DFT results

We ran G0W0@r2SCAN (with r2SCAN's spin-orbit coupling added) on Ca2InSbN4 [Pmn21] and found that its calculated least direct gap by G0W0 with spin-orbit coupling is 2.04 eV and its calculated excess of the least direct gap over the band gap by G0W0 with spin-orbit coupling is 0.00 eV. When ZrPd2Cu [Pmmn] is calculated with r2SCAN meta-GGA, the density is 9.82 g/cm³, the energy above competing phases is 24 meV/atom, the cohesive energy is 5.06 eV/atom and the states at Fermi level is 0.37 per eV per atom. When ZnN2H4Te [P21] is calculated with BSE on r2SCAN, the linear dichroism of the N K edge is 6.10 Mb and the depth of the N K edge's first peak under the conduction band by the Bethe-Salpeter equation is 1.0 eV. We ran r2SCAN meta-GGA on a Cu2HgGeSe3S(001) slab [Cm] and found that its surface energy is 0.32 J/m². We ran r2SCAN meta-GGA on MgCdSe2 [P-4m2] and found that its electronic permittivity is 5.18. When a Ni3Pd4(112) slab [C2/m] is calculated with r2SCAN meta-GGA, the work function is 4.79 eV. When PbDy2Te4 [P2/m] is calculated with r2SCAN meta-GGA, the lattice thermal conductivity along a at 300 K by the Boltzmann equation in r2SCAN is 1.08 W/(m K), the lattice thermal conductivity along b at 300 K by the Boltzmann equation in r2SCAN is 1.36 W/(m K), the lattice thermal conductivity along c at 300 K by the Boltzmann equation in r2SCAN is 0.94 W/(m K), the free path beyond which half of the heat is carried at 300 K by the Boltzmann equation in r2SCAN is 18.7 nm, the mean lattice thermal conductivity with one isotope of each element at 300 K by the Boltzmann equation in r2SCAN is 1.10 W/(m K) and the share of the heat-carrying phonons' scattering that is by four-phonon collisions at 300 K by the Boltzmann equation in r2SCAN is 11.6 %. We ran r2SCAN+rVV10 on a Zn3Te2Se(010) slab [Cc] and found that its surface energy is 0.46 J/m². We ran HSE06+D3 on SrBiSe2F [Pmn21] and found that its highest vibration at Γ, without the longitudinal shift, in HSE06 is 322 cm⁻¹, its share of the strongest infrared line in the strength of all, in HSE06 is 19 %, its strength of the strongest infrared line in HSE06 is 547 km/mol per formula unit, its strength per volume of all the infrared lines in HSE06 is 24.36 km/mol per Å³ and its frequency of the strongest infrared line in HSE06 is 41 cm⁻¹. When V3PN [Cmcm] (compare: mixture) is calculated with DFT-LDA, the calculated band gap in LDA is 0.00 eV. Experimentally, V3PN (Cmcm) has a band gap of 0 eV (filled Re3B type, a metal, no gap). We ran AMSET (on HSE06's bands) on Cd4ZnS5 [R3m] and found that its mobility of electrons in the photodiode is 235.3 cm²/(V s) and its mobility of holes in the photodiode is 17.9 cm²/(V s). When CaAl2O4 [P21/c] is calculated with r2SCAN, harmonic, the lowest optical phonon at Γ (negative if imaginary) by r2SCAN is 75 cm⁻¹, the highest phonon at Γ without the LO shift by r2SCAN is 893 cm⁻¹, the lowest phonon among the waves that double the cell (negative if imaginary) by r2SCAN is 56 cm⁻¹, the most imaginary phonon (negative, or 0 if there is none) by r2SCAN is 0 cm⁻¹, the top of the phonon spectrum by r2SCAN is 934 cm⁻¹ and the mean phonon frequency by r2SCAN is 440 cm⁻¹. When Sc2Nb3Si3 [Cmcm] is calculated with r2SCAN meta-GGA, the density is 5.43 g/cm³, the energy above competing phases is 25 meV/atom, the cohesive energy is 5.91 eV/atom and the states at Fermi level is 0.54 per eV per atom. We ran r2SCAN+rVV10 on an In5Bi2Te(103) slab [I4/mcm] and found that its surface energy is 0.48 J/m². We ran HSE06, with r2SCAN's spin-orbit correction on osarsite (OsAsS) and found that its calculated band gap in the photodiode is 1.81 eV. We ran r2SCAN meta-GGA on the (100) surface of YAlN2 [Pmc21] and found that its surface energy is 1.36 J/m². When a Hf7TiO16(001) slab [P1] is calculated with r2SCAN meta-GGA, the surface energy is 1.51 J/m². We ran G0W0@r2SCAN on Sc2InC MAX phase and found that its lifetime of electrons at 2 eV by G0W0 is 6.5 fs, its inelastic mean free path of electrons at 2 eV by G0W0 is 2.6 nm, its inelastic mean free path of electrons at 5 eV by G0W0 is 0.5 nm, its lifetime of holes at 2 eV by G0W0 is 5.7 fs and its inelastic mean free path of holes at 2 eV by G0W0 is 1.4 nm. When Al2MoO6 [P42/mnm] is calculated with HSE06 hybrid DFT, the lattice thermal conductivity in its best direction at 300 K by the Boltzmann equation in HSE06 is 10.44 W/(m K). When a HfIr2Zn(110) slab [Fm-3m] is calculated with r2SCAN meta-GGA, the work function is 4.62 eV. We ran r2SCAN meta-GGA on an Al4AsP3(110) slab [P-43m] and found that its surface energy is 0.99 J/m². When PdCu5Al2 [Pbam] is calculated with r2SCAN meta-GGA, the volume is 12.5 Å³ per atom. When A-site-ordered perovskite YCu3Mn4O12 is calculated with r2SCAN+U, the free path beyond which half of the heat is carried at 300 K by the Boltzmann equation in r2SCAN+U is 51.8 nm and the share of the heat-carrying phonons' scattering that is by four-phonon collisions at 300 K by the Boltzmann equation in r2SCAN+U is 3.0 %. We ran r2SCAN meta-GGA on EuAl2S4 [Fddd] (remark: the magnetic order is undecided) and found that its largest atomic moment is 6.88 μB and its magnetisation is 0.51 T. When Ba3Fe2O6 [I4/mmm] is calculated with Meep, on r2SCAN with the gap of HSE06, the wire-grid extinction ratio at 248 nm is 18.8 dB and the wire-grid transmittance at 248 nm is 47 %. We ran r2SCAN+rVV10 on PbSe2 [P-3m1] and found that its density is 7.77 g/cm³, its energy above competing phases is 286 meV/atom, its cohesive energy is 2.98 eV/atom and its states at Fermi level is 0.61 per eV per atom. When KAgO [I4/mmm] is calculated with a photodiode's simulation (drift-diffusion, with HSE06's gap and AMSET on r2SCAN's bands), the photodiode bandwidth is 0.74 GHz, the bandwidth-efficiency product is 0.74 GHz, the saturation current density is 38.1 A/cm² and the quantum efficiency at 355 nm is 99 %. When CdAlBiTe [R3m] is calculated with r2SCANh, the volume is 33.3 Å³ per atom. When a NdAg8Zn4(001) slab [I4/mmm] is calculated with r2SCAN meta-GGA, the surface energy is 1.08 J/m². When FeSi-type RuGe is calculated with DFT (PBEsol), the density is 10.24 g/cm³ and the energy above competing phases is 11 meV/atom. We ran r2SCAN meta-GGA on AgMg2GaS4 [I-42m] and found that its density is 3.33 g/cm³, its energy above competing phases is 12 meV/atom and its cohesive energy is 3.76 eV/atom. When Zn2GaO2N [Cmc21] is calculated with AMSET without the carriers' screening of phonons (r2SCAN's bands fitted to HSE06's, with spin-orbit coupling), the mobility of holes at 300 K by AMSET is 19 cm²/(V s), the peak power factor with holes at 300 K by AMSET is 5.7 μW/(cm K²), the Seebeck coefficient with 10¹⁹ holes per cm³ at 300 K by AMSET is 391 μV/K, the mobility of holes at 300 K by AMSET along the second-best axis is 21 cm²/(V s), the rate at which polar phonons scatter holes in the pure crystal at 300 K is 43.7 per ps and the share of polar phonons in the pure crystal's scattering of holes at 300 K is 79 %.